## AlO adsorbed on the Al/Ru-terminated RuAl(110) surface
optB88-vdW//rev-vdW-DF2 results
remark: the same calculation in rev-vdW-DF2 missed its lab check
formation energy (against Al(s), H2O(g) and H2(g)): -1.76 eV